Calculated properties

formula, system, method, "shortest F–Al bond length, q = +1 [Å]", "shortest F–Al bond length, q = -1 [Å]"
rhombohedral perovskite lanthanum aluminate, interstitial fluorine, DFT-r2SCAN, 1.93, 2.05